Task: estimate the r²SCAN result for magnesium metavanadate (MgV2O6) (space group Amm2).
Answer: single-crystal elastic constant C11 216 GPa, single-crystal elastic constant C12 30.2 GPa, single-crystal elastic constant C13 24.4 GPa, single-crystal elastic constant C22 138 GPa, single-crystal elastic constant C23 51.5 GPa and single-crystal elastic constant C33 79.4 GPa

Q: What does r2SCAN+U and HSE06 give for CaLa3Co2O8 (space group Cm)?
A: The single-crystal elastic constant C44 is 74.3 GPa, the single-crystal elastic constant C55 is 75.4 GPa, the single-crystal elastic constant C66 is 74.7 GPa, the single-crystal elastic constant C15 is 3.0 GPa, the single-crystal elastic constant C25 is -1.2 GPa and the single-crystal elastic constant C35 is 4.0 GPa.

Q: What does r²SCAN give for Hg3S2F2 (space group I213)?
A: The single-crystal elastic constant C11 is 72.6 GPa, the single-crystal elastic constant C12 is 23.1 GPa and the single-crystal elastic constant C44 is 5.1 GPa.

Task: estimate the r²SCAN result for MgRh2SnO6 (space group R3).
Answer: single-crystal elastic constant C11 331 GPa, single-crystal elastic constant C12 158 GPa, single-crystal elastic constant C13 157 GPa, single-crystal elastic constant C33 254 GPa, single-crystal elastic constant C44 119 GPa and single-crystal elastic constant C14 -17.5 GPa

Task: estimate the r²SCAN result for ZnSiAsP (space group Cc).
Answer: single-crystal elastic constant C44 70.4 GPa, single-crystal elastic constant C55 70.5 GPa, single-crystal elastic constant C66 39.6 GPa, single-crystal elastic constant C15 -0.8 GPa, single-crystal elastic constant C25 1.2 GPa and single-crystal elastic constant C35 -1.1 GPa

Task: estimate the r2SCAN+rVV10 and r2SCAN result for CsCuS4 (space group P212121).
Answer: single-crystal elastic constant C11 87.0 GPa, single-crystal elastic constant C12 10.3 GPa, single-crystal elastic constant C13 7.3 GPa, single-crystal elastic constant C22 29.7 GPa, single-crystal elastic constant C23 9.7 GPa and single-crystal elastic constant C33 32.7 GPa

Task: estimate the r2SCAN and HSE06 result for Eu2GeS4 (space group P21).
Answer: single-crystal elastic constant C46 -1.7 GPa

Task: estimate the r²SCAN result for Zn2InTaN4 (space group Pmn21).
Answer: single-crystal elastic constant C44 55.8 GPa, single-crystal elastic constant C55 57.4 GPa and single-crystal elastic constant C66 63.1 GPa